Computed values

1. Nb3 Te2 (I4/mmm), two-dimensional structure, 2L: rev-vdW-DF2 work function Φ 4.05 eV
2. Co1 In1 Rh1 Sc1 (F-43m), (110) surface, 6.6 Å thin film: PBEsol work function Φ 4.24 eV
3. Al8 Co2 Fe1 (Immm), (001) surface, 15.9 Å thin film: PBEsol (remark: not the ground state) work function Φ 4.55 eV
4. Ag2 Pd5 (C2/c), (001) surface, 10.7 Å thin film: HISS work function Φ 4.70 eV
5. Al6 Cu5 Ni1 (Cmmm), (010) surface, 6.2 Å thin film: HSE06 work function Φ 4.68 eV
6. Pt1 Rh2 Ru1 (I4/mmm), (100) surface, 9.5 Å thin film: PBEsol work function Φ 5.29 eV
7. Ir2B3 (P63/mmc), (10-10) surface, 8.0 Å film: r2SCAN work function Φ 5.22 eV
8. BaIr4Ge6 (I-42m), (001) surface, 9.0 Å film: r2SCAN-L work function Φ 3.97 eV
9. Fe1 Ga3 Sc4 (P4/mmm), (110) surface, 11.3 Å thin film: HSE06 work function Φ 3.97 eV
10. Ga2TeS, Zn substituting for Ga (next to 1 Ga, 1 S and 2 Te) in a sheet, 1 in 16: LDA (remark: doubtful) work function Φ 5.41 eV
11. HfTaTi2Se8 (Cm), sheet, 1 layer: r2SCAN+D3(BJ) work function Φ 5.19 eV
12. Al1 C2 Hf1 (P4/mmm), (110) surface, 13.5 Å thin film: LDA work function Φ 4.55 eV
13. Hf1 S1 Se3 Ti1, two-dimensional structure: PBEsol work function Φ 5.36 eV
14. Al5 P1 Ru6 (Immm), (001) surface, 18.8 Å thin film: PBEsol work function Φ 4.82 eV
15. Rh2PdSn (I4/mmm), (100) surface, 8.1 Å film: r2SCAN+rVV10 work function Φ 4.82 eV
16. Al2 Nb1 Ni1 Ru2 (Amm2), (010) surface, 8.4 Å thin film: PBEsol work function Φ 4.70 eV